[RPBE ΔSCF on r²SCAN+rVV10 geometries] clean Al(111) surface, surface Al atom (bonded to 6 Al, and to F of the adsorbate; 0.4 Å above the adsorbate-free surface's top heavy atom) beside intact adsorbed WF6, coverage = 0.91/nm2 (remark: its lab check passed, but had no case like this; partly dissociated, with a bond stretched by over 18%; at best metastable, as a reacted form is lower): binding energy of the Al 2p3/2 photoemission line (zero at the Fermi level, calibrated using one measured line) = 73.24 eV, Al 2p3/2 core-level shift with respect to the substrate line = 0.59 eV
[PBEsol ΔSCF on r²SCAN+rVV10 geometries] amorphous Al2O3 with 7.2 F per nm², surface Al atom (bonded to F and 4 O, and to O of the adsorbate; 1.8 Å below the adsorbate-free surface's top heavy atom) beside intact adsorbed W(CO)6, coverage 0.90 per nm² (remark: its lab check passed, but had no case like this; one small patch, and a learned potential made the glass; the surface is metastable, as it has a lower form; its calibration, in a metal, may not carry over): Al 2p3/2 binding energy (referenced to the vacuum level of the adsorbate-free surface, calibrated to one measured line) = 81.60 eV
[HSE06 ΔSCF on r²SCAN+rVV10 geometries] Ge(100)-(2×1), with one OH and one H on each dimer, and every OH on the same side of the row, Al atom (in C4H10AlO; bonded to O and C, and to 2 O of the surface) of the adsorbed product of the step O-H* + AlMe2(OiPr) → O-AlMe(OiPr)* + CH4, coverage 0.78 per nm² (remark: its lab check passed, but had no case like this; its calibration, in a metal, may not carry over; the product may have lower forms): Al 2p3/2 binding energy (referenced to the vacuum level of the adsorbate-free surface, calibrated to one measured line) = 77.78 eV
[HSE06 ΔSCF on r²SCAN+rVV10 geometries] bare AlN (10-10) substrate, surface Al atom (bonded to 3 N, and to N of the adsorbate; 0.1 Å above the adsorbate-free surface's top heavy atom; one of 3 alike) beside reacted Hf(NEtMe)4 (split into C9H24HfN3 (on Al and N) and C3H8N (on Al)), coverage = 0.59/nm2 (remark: its lab check passed, but had no case like this; its calibration, in a metal, may not carry over; other products may be lower): Al 2p3/2 binding energy (referenced to the vacuum level of the adsorbate-free surface, calibrated to one measured line) = 77.85 eV
[r²SCAN ΔSCF on r²SCAN+rVV10 geometries] clean m-HfO2(001), Al atom (in C4H10AlO; bonded to O and C, and to 2 O of the surface) of reacted AlMe2(OiPr) (split into C4H10AlO (on Hf and O) and CH3 (on Hf)), coverage = 0.95/nm2 (remark: its lab check passed, but had no case like this; the surface is metastable, as it has a lower form; its calibration, in a metal, may not carry over; other products may be lower): Al 2p3/2 binding energy (referenced to the vacuum level of the adsorbate-free surface, calibrated to one measured line) = 79.21 eV
[PBEsol ΔSCF on r²SCAN+rVV10 geometries] clean Co(0001) surface, Al atom (bonded to 2 C, and to 3 Co of the surface) of intact adsorbed AlEt3, coverage = 1.19/nm2 (remark: its lab check passed, but had no case like this; partly dissociated, with a bond stretched by over 18%; its calibration, in a metal, may not carry over; at best metastable, as a reacted form is lower): binding energy of the Al 2p3/2 photoemission line (zero at the Fermi level, calibrated using one measured line) = 72.34 eV
[RPBE ΔSCF on r²SCAN+rVV10 geometries] bare NiAl (110) substrate, surface Al atom (bonded to 6 Ni and 3 Al, and to Cl and W of the adsorbate; 0.1 Å above the adsorbate-free surface's top heavy atom) beside intact adsorbed WCl6, coverage = 1.08/nm2 (remark: its lab check passed, but had no case like this; partly dissociated, with a bond stretched by over 18%; may be in another magnetic state; its calibration, in a metal, may not carry over; at best metastable, as a reacted form is lower): binding energy of the Al 2p3/2 photoemission line (zero at the Fermi level, calibrated using one measured line) = 72.85 eV
[HSE06 ΔSCF on r²SCAN+rVV10 geometries] amorphous InGaZnO4 with 6.9 OH per nm², Al atom (in AlCl; bonded to Cl, and to 3 O of the surface) of the adsorbed product of the step O-H* + O-AlMeCl* → (O)2AlCl* + CH4 (earlier: AlMe2Cl monomer binds at O-H and loses Me as CH4), coverage 0.86 per nm² (remark: its lab check passed, but had no case like this; one small patch, and a learned potential made the glass; the surface is metastable, as it has a lower form; its calibration, in a metal, may not carry over; the product may have lower forms): Al 2p3/2 binding energy (referenced to the vacuum level of the adsorbate-free surface, calibrated to one measured line) = 78.34 eV
[HSE06 ΔSCF on r²SCAN+rVV10 geometries] fully dehydroxylated α-quartz SiO2(0001) face with surface siloxane bridges, Al atom (bonded to 2 C and Cl, and to O of the surface) of intact adsorbed AlMe2Cl, coverage = 0.70/nm2 (remark: its lab check passed, but had no case like this; its calibration, in a metal, may not carry over): Al 2p3/2 binding energy (referenced to the vacuum level of the adsorbate-free surface, calibrated to one measured line) = 79.00 eV
[HSE06 ΔSCF on r²SCAN+rVV10 geometries] dimerized Si(100) (2×1) with a monolayer of F, one on each dimer atom, Al atom (in C4H10Al; bonded to 2 C, and to 2 F of the surface) of reacted AlEt3 (split into C4H10AlF (with F from the slab, on F) and C2H5 (on Si)), coverage = 0.85/nm2 (remark: its lab check passed, but had no case like this; its calibration, in a metal, may not carry over; other products may be lower): Al 2p3/2 binding energy (referenced to the vacuum level of the adsorbate-free surface, calibrated to one measured line) = 79.49 eV